First-principles data

monoclinic CoBa2Si2O7
functional: r2SCAN+U
density ρ: 4.64 g cm⁻³
decomposition energy (negative if stable): -21 meV atom⁻¹

SnCs2GeI6 (#225)
functional: r²SCAN
ΔHf: -0.99 eV atom⁻¹